Simulation summary

reaction of H2F3⁻ with the cyclic Si(OH)2O(SiH2O)2 cluster in water (strained SiO2 model, breaking the Si–O bond of Si(OH)2-O), 3 further explicit waters, etchant at 1 mol/L, associative path by ωB97M-V/SMD//B3LYP-D4 (remark: this method missed its lab check) → Gibbs energy barrier at 25 °C (largest rise from the reactants or any minimum reached first) 52.7 kJ/mol, log10 of the Eyring rate per bond in s⁻¹ (25 °C, 1 mol/L of etchant) 3.6, log10 of the second-order Eyring rate constant per bond in L mol⁻¹ s⁻¹ (25 °C, dilute limit) 3.6
α-Al2O3, W at an interstitial site (W_i), net spin 0 μB at charge +6 and 1 μB at charge +5, in a metastable form at charge +5 by DFT (r2SCAN) (remark: the same atoms are lower as another defect; one charge is never the lowest (negative U); an unsure charge correction; one charge would lose its carrier to a band; such values missed their lab check) → emission width at 0 K (electron capture at charge +6) 0.73 eV
Hf on the Zn site at the 180° domain boundary on the (21-30) plane in wurtzite ZnO, an IDB* with a kink every 2½ cells, whose step moves those kinks, charge +2, one defect per 89 Å² of wall by LDA on r2SCAN+rVV10 geometries (remark: not checked against measurements) → barrier for the same area of wall without the defect 0.524 eV
gaseous InC7H17O2 in the saturated vapor over solid In2(mmp)2(Me)4, molecular crystal, space group P21/c, 2 formula units per primitive cell by rev-vdW-DF2 (remark: this method missed its lab check on differences between like compounds; melting and decomposition are ignored; this method overstates metal-organics' vapor pressures, on average over tenfold; this functional's sublimation energies depend on the pseudopotentials) → mole fraction (at the temperature where the vapor pressure is 1 Torr) 0.00012
a shorted capacitor of wurtzite Al0.67Sc0.33N (0001) between Ti-ended TiN(111) electrodes, 8 cation planes thick, ordered alloy with zigzag chains of the rarer cation, rock-salt TiN strained to fit the film, single domain, with Mg in place of all the outermost cations at its top interface, polarized toward the top interface, planes counted from the interface that the polarization points away from by r2SCAN+rVV10 (remark: not checked against measurements; the electrode is strained by up to 5.6%; an interface reacted) → density of states at the Fermi level in cation plane 7 0.043 per eV per cation, density of states at the Fermi level in cation plane 8 0.026 per eV per cation
GaAs, Si–Ga complex (SiAs–GaAs), charge 0, spin 1/2, about C1 symmetry, nucleus: As with 4 Ga at 2.46 to 2.48 Å, 3.82 Å from the atom with the most spin by hybrid DFT (HSE06) (remark: sensitive to the k-mesh; the isotropic part lacks core polarization; in a test radical the isotropic part was over 25% off the all-electron value) → principal ⁷⁵As hyperfine value (smallest in size) 8.61 MHz, principal ⁷⁵As hyperfine value (middle in size) 11.2 MHz, principal ⁷⁵As hyperfine value (largest in size) 54.1 MHz
BPSG oxide with atomic ratios B/Si = 3/14 and P/Si = 2/14 (simulation cell Si28B6P4O75), reaction P-O + CH3OH → P-OCH3 + H-O of one molecule with one P-O bond, at one 1.59 Å bond picked as typical, with the attacked P bonded to 4 O, and the leaving O to 1 P and 1 Si at an angle of 129° to the bond, before the molecule comes by r2SCAN+rVV10 (remark: the glass is a bond-switching model) → Bader charge of the attacked P 3.75 e, Bader charge of the leaving O -1.60 e
HCl adsorbed on Ni-terminated δ-Ni2Si(100) (axes b < a < c) precovered with 3.8 SiCl per nm², 1.05 nm² cell by r2SCAN+rVV10//rev-vdW-DF2 (remark: the same calculation in rev-vdW-DF2 missed its lab check on clean surfaces) → adsorption energy (negative if bound) -0.83 eV
interstitial O in a-InGaZnO4 cooled at a rate of 270 K ps⁻¹, at a site where it rests at charge 0 as a peroxide ion, with O bonded to Ga at 1.84 Å, Zn at 2.01 Å, and O bonded to In at 2.13 Å by DD-PBE0 (remark: a learned potential made the glass; not checked against measurements, and a related check on crystals missed; a single hole may be bound too weakly; one site in one model; a lower form of another sort isn't counted) → effective correlation energy U -0.80 eV
monoclinic ZrO2 (space group P21/c), vacancy–Ca complex (VO–CaZr), in its lowest form at each charge by DFT (r2SCAN) (remark: not checked against measurements) → relaxation volume (charge -1, Fermi level at the valence band top) 6.6 Å³, relaxation volume (charge -1, Fermi level at the conduction band bottom) 6.5 Å³
polar orthorhombic HfO2 (space group Pca21), H–vacancy complex (H_i–v_O), charge -3, at a 3-fold site of O, C1 symmetry, local vibrational mode: the 2nd highest of 3 by RPBE at r2SCAN's lattice (remark: the structure may be metastable in r2SCAN) → harmonic wavenumber 1188 cm-1
F-covered α-cristobalite SiO2(101) (4.9 F atoms/nm²), one impact of a neutral 50 eV Ar atom, incident along the normal, on a line that passes 0.67 Å from F 0.9 Å above the top and 1.21 Å from Si 0.6 Å below the top, slab at 0 K, depths below the host's highest atom, negative above it by r2SCAN molecular dynamics (remark: one trajectory, not a mean) → kinetic energy of the slab (at 211.2 fs) 17.66 eV, kinetic energy of the slab (at 335.4 fs) 11.33 eV
gas-phase reaction ZrCpBr3 → ZrCpBr2 + Br by a collision-limit estimate on r2SCAN-D4//PBE0-D3(BJ) (remark: not checked against measurements) → log10 of an upper bound on the high-pressure rate constant in s⁻¹ (200 °C) -26.5, log10 of an upper bound on the high-pressure rate constant in s⁻¹ (300 °C) -19.0, log10 of an upper bound on the high-pressure rate constant in s⁻¹ (400 °C) -13.7
I2* on Si-terminated RhSi(011) (MnP prototype, b < a < c) at a preadsorbed Cl coverage of 8.8 nm⁻², 1.58 nm² cell by RPBE//rev-vdW-DF2 (remark: the same calculation in rev-vdW-DF2 missed its lab check on clean surfaces; an adsorbed state may be short-lived) → change in adsorption energy from the clean surface (positive if weaker) 1.22 eV
reaction Ti(CH3NCH2)(N(CH3)2)3* → Ti(N(CH3)2)3* + CH3NCH2* on Si/Ti-terminated Ti5Si3(0001) by RPBE//rev-vdW-DF2 (remark: the program warned about an electronic state; no saddle, as the path falls straight to the products) → energy of the proposed path's top above the adsorbed reactant 0.29 eV
Ta2N (space group P-31m), vanadium dopant on a Ta site, rich limits set by the pure elements or spontaneous vacancies, ignoring other compounds by optB86b-vdW on r2SCAN geometries (remark: not checked against measurements) → solution energy (Ta-rich, V from bulk V) 0.21 eV, solution energy (N-rich, V from bulk V) -1.34 eV
elementary step cyclo[CCHCHCHCHCH]* + O* -> cyclo[CCCHCHCHCH]* + OH* on the Rh(100) surface by r2SCAN+rVV10//rev-vdW-DF2 (remark: the same calculation in rev-vdW-DF2 missed its lab check) → activation barrier from the separately adsorbed reactants 1.01 eV
Ga diffusion along the (10-11)[1-210] symmetric tilt grain boundary in hcp Ru by RPBE (remark: the same calculation in r2SCAN missed its lab check) → activation energy including any defect formation (along [1-210]) 3.52 eV, activation energy including any defect formation (along [10-1-2]) 4.15 eV, activation energy in the easiest direction minus the bulk's -0.83 eV, activation energy in the easiest direction minus the bulk's, plus the segregation energy -1.35 eV
nitrogen-doped polar orthorhombic ZrO2 (space group Pca2_1), N on 3.12% of anion sites, compensating V_O on 1.56% of O sites, (111) film at +2% biaxial strain, Zr32O61N2 cell, uniform polarization reversal with the polar and spacer layers swapping roles by r2SCAN+rVV10 (remark: this method missed its lab check; real films switch at far lower fields) → intrinsic coercive field from the path's steepest slope (forward) 6.7 MV/cm, intrinsic coercive field from the path's steepest slope (backward) 3.8 MV/cm
interstitial hydrogen in amorphous tin zinc oxide (Sn:Zn = 1:2), mean over sites by DD-PBE0 (remark: a learned potential made the glass; not checked against measurements; some of its traps are shallow in r2SCAN, and may ionise in a larger cell) → energy as a hydroxyl beside two trapped electrons less that as a hydride (charge -1) -0.68 eV
Si_2O≡Si dangling bond near the Si(001)/HfSiO4 interface, 0.7 Å into the Si from interface 1, the upper (001) face of Si against HfSiO4, total charge 0, reaction: Si• + H2O → Si-OH + H by HISS (remark: one path at one site in one model; the start was held apart, and is no minimum; the released atom ends up bonded, not free; the path dips below its start; not checked against measurements) → reaction energy (final less initial state) -0.92 eV
MgZnSe2 (space group P-4m2), Nb on Mg's site, an ordered alloy by DD-RSH-CAM → zero phonon line (electron capture at charge +2) 2.75 eV, relaxation energy (electron capture at charge +2) 0.43 eV, mean phonon energy (electron capture at charge +2) 28 meV, lower bound on the Huang Rhys factor (electron capture at charge +2) 15.3, classical barrier to nonradiative capture (electron capture at charge +2) 3.11 eV, emission peak if radiative (electron capture at charge +2) 2.32 eV
interstitial H atom close to the interface between SiO2 and 4H-SiC(1-100), 5.6 Å into the 4H-SiC from interface 2, bonded to 1 C at charge +1, bonded to 4 Si at charge -1 by hybrid DFT (HSE06) (remark: one site in one model) → net spin moment (charge state 0) 1 μB, intrinsic atomic orbital (IAO) charge of the H atom (charge state 0) 0.01 e, largest Hirshfeld spin of one atom, on H (charge state 0) 0.27 μB
clean rutile SnO2(110), ordered monolayer of the phosphonic acid C11H26NO3P (R-PO(OH)2 → RPO3H* + H*, R = 11-aminoundecyl, H* on a surface anion), 4.66 molecules per nm², 2 per cell by optB88-vdW on rev-vdW-DF2 geometries (remark: not checked against measurements; sensitive to the slab's thickness; not every molecule is bonded to the surface; a proton has passed between the heads, so the equation gives their average form) → reaction energy per molecule (from the uncoated surface and the gas, negative if favourable) -4.05 eV
N on O's site with added F near the interface of amorphous Al2O3 on amorphous InGaZnO4, 6.5 Å into the amorphous InGaZnO4 from interface 1 by HISS (remark: one site in one model; shallow levels aren't counted; includes a wider rearrangement of the stack; its depth differs with its charge) → stable charge with the Fermi level at the VBM of amorphous InGaZnO4 6 e
gallium zinc oxide (amorphous, 5 Ga per 1 Zn), O atom (bonded to 3 Ga; 3.23 Å from the defect) at an O vacancy (charge 0; the missing O was bonded to 3 Ga; nearest metals Ga at 1.4 Å, Ga at 1.6 Å, Ga at 2.6 Å, Ga at 3.3 Å and Ga at 3.3 Å) by DFT (r2SCAN) (remark: not checked against measurements; a learned potential made the glass; includes a lasting rearrangement of the glass; with the core hole its sign may differ) → initial-state O 1s binding-energy shift (relative to its element's mean in the defect-free film) 0.00 eV, initial-state O 1s binding-energy shift (relative to the same atom without the defect) -0.20 eV
chlorine substituting for oxygen in amorphous indium gallium zinc oxide (In:Ga:Zn = 4:2:3), at an O site originally bonded to Ga at 1.82 Å, Zn at 1.97 Å, Zn at 2.02 Å, In at 2.26 Å by HISS (remark: a learned potential made the glass; not checked against measurements; one site in one model; includes a lasting rearrangement of the glass) → reaction energy of filling the O vacancy (negative if favourable) (from ½Cl2, charge 0 when empty and +1 when filled, Fermi level at the conduction band minimum) -1.96 eV, reaction energy of filling the O vacancy (negative if favourable) (from ½Cl2, charge +2 when empty and +1 when filled, Fermi level at the conduction band minimum) -2.09 eV
HfZrO4 (space group Pc), Sr on Hf's site next to a vacancy of O, polar orthorhombic phase, Hf and Zr in alternate (001) planes, charge -2, on the O site with 2 Hf at 2.04 to 2.13 Å and 1 Zr at 2.17 Å, atom: Hf with 6 O at 2.03 to 2.24 Å, 2.2 Å from the defect by PBEsol ΔSCF on r2SCAN geometries (remark: such values missed their lab check, which had only other elements; the frozen core may make Hf's shifts 10 to 20% too large) → core-level Hf 4f binding-energy shift (relative to the perfect crystal) -0.80 eV
GaN, Zn–Si complex (ZnGa–SiGa), charge 0, C1 symmetry, local vibrational mode: the 3rd highest of 8, mainly a stretch of N-Si by PBEsol at r2SCAN's lattice (remark: may lie within the host's longitudinal optical band) → harmonic wavenumber 747 cm-1
ordered Mg0.125Zn0.875Se (space group F-43m), In dopant on a Mg site (InMg), an ordered alloy, with the pure elements as reservoirs by rev-vdW-DF2 with HSE06 band edges (remark: not checked against measurements) → formation energy with Fermi level in mid gap 1.57 eV, most stable charge with Fermi level in mid gap 1 e
gaseous Ru(C8H10)(acac)2 (C8H10 has SMILES C1=CC2C=CC1CC2), from the crystal with space group P21, 8 formula units per primitive cell by rev-vdW-DF2 → dipole moment 0.79 D, mean Ru-O bond length 2.069 Å, mean Ru-C bond length 2.180 Å
c-BN, vacancy–Be complex (VN–BeB), charge -1, spin 1/2, about Cs symmetry, nucleus: B with 4 N at 1.54 to 1.57 Å, 2.48 Å from the atom with the most spin, mean of 2 alike by DD-PBE0 on HSE06 geometries → isotropic ¹¹B hyperfine coupling a 18.2 MHz, axial ¹¹B hyperfine coupling b (A∥ = a + 2b) 1.80 MHz, quadrupole coupling eQVzz/h of ¹¹B -0.26 MHz, net spin on the atom (in its Voronoi cell) 0.018 electrons